Calculated properties

## a-InGaZnO4 (cooling rate 3 K/ps), O atom (bonded to 2 In and 1 Ga; 3.31 Å from the defect) at an O vacancy holding one H (charge +1; as H on metal; the missing O was bonded to 2 Ga and 1 Zn; nearest metals Ga at 1.7 Å, Zn at 1.8 Å, Ga at 2.1 Å, Zn at 3.6 Å and In at 3.6 Å)
LAK on r2SCAN geometries results
remark: such values missed their lab check; a learned potential made the glass; includes a lasting rearrangement of the glass
C_Q(¹⁷O): 3.28 MHz